{"formula": "monoclinic IrBi2O6", "sg": "No. 7", "xc": "DFT-PBEsol", "formation energy [eV/atom]": -1.0}
{"formula": "Sc5Al3N8", "sg": "P2/m", "case": "C substituting for N (site 2 of 4), 1 in 16", "xc": "DFT-r2SCAN", "substitution energy [eV]": 4.3}
{"formula": "tetragonal V3W5(110)", "sg": "No. 123", "case": "6.5 Å thick film", "xc": "DFT-HSE06", "calculated band gap [eV]": 0.0}
{"formula": "TiAg2", "sg": "P6/mmm", "case": "(10-11) surface, 6.7 Å film", "xc": "DFT-HSE06", "calculated band gap [eV]": 0.0}
{"formula": "A15 iron(001)", "case": "5.0 Å thick film", "xc": "DFT-r2SCAN", "net magnetic moment [μB/atom]": 2.9}
{"formula": "rhombohedral lanthanum titanium trioxide (LaTiO3)", "sg": "No. 167", "case": "neutral interstitial He, 30-atom host supercell", "xc": "DFT-HSE06", "density of states within about 0.4 eV of the Fermi level [states/eV per atom]": 0.326}
{"formula": "BaAu4In6", "sg": "P-6m2", "case": "neutral Au-on-In antisite (11-fold site), 33-atom cell", "xc": "optB88-vdW", "density of states within about 0.4 eV of the Fermi level [states/eV per atom]": 0.360}
{"formula": "ordered Hf0.5Ti0.5SSe", "case": "Zr atom occupying a Hf lattice site in a sheet, 1/6 substitution", "xc": "HSE12s", "calculated widest gap near the Fermi level [eV]": 0.957, "calculated gap between filled and empty levels [eV]": 0.957}